{"formula": "hexagonal ZnMo2TiC2", "sg": "P6_3/mmc", "case": "spin-orbit: if heavy", "xc": "DFT-r2SCAN", "ρ(300 K) for 8 nm × 8 nm wire (r2SCAN, SOC-corrected where applicable) [micro-ohm cm]": 57.9}
{"formula": "monoclinic Zn3TeS2", "sg": "Cc", "xc": "DFT-r2SCAN", "phononic thermal conductivity κph parallel to the crystallographic a axis at 300 K from the BTE at the r2SCAN level [W/m-K]": 14.67, "κL along b at 300 K (r2SCAN, phonon BTE) [W/m-K]": 12.56, "c-axis κ_lat at 300 K from first-principles Boltzmann transport (r²SCAN) [W/m-K]": 13.84, "Λ at κ_cum/κL = 0.5 (r2SCAN phonon BTE, 300 K) [nm]": 219.0, "directionally averaged lattice thermal conductivity κl at 300 K for a monoisotopic composition (Peierls–Boltzmann equation, r2SCAN) [W/m-K]": 14.42, "proportion of heat-carrying phonon scattering due to four-phonon interactions in an r2SCAN BTE calculation at 300 K [%]": 16.9}
{"formula": "monoclinic ThYB5", "sg": "P2_1/c", "xc": "r2SCAN, at 300 K with vibrations", "V(300 K) from r2SCAN with phonon contributions [Å3/atom]": 13.41}
{"formula": "cubic NbCo2Sb", "sg": "Fm-3m", "xc": "DFT-r2SCAN", "formation energy [eV atom⁻¹]": 0.04}
{"formula": "trigonal Mg8ScN2", "sg": "P-3m1", "xc": "DFT-r2SCAN", "formation energy [eV atom⁻¹]": -0.57}
{"formula": "trigonal Mg2LiSbP", "sg": "P3m1", "xc": "rev-vdW-DF2", "net spin moment [μ_B/atom]": 0.00}
{"formula": "monoclinic ordered In0.5Ga0.5Te", "sg": "Pm", "xc": "strained cells' stresses (r2SCAN+rVV10)", "input longitudinal modulus for the AMSET calculation [GPa]": 44}
{"formula": "orthorhombic Mo2WZn2O8", "sg": "Cmc2_1", "xc": "DFT-HSE06", "calculated electronic band gap [eV]": 2.73}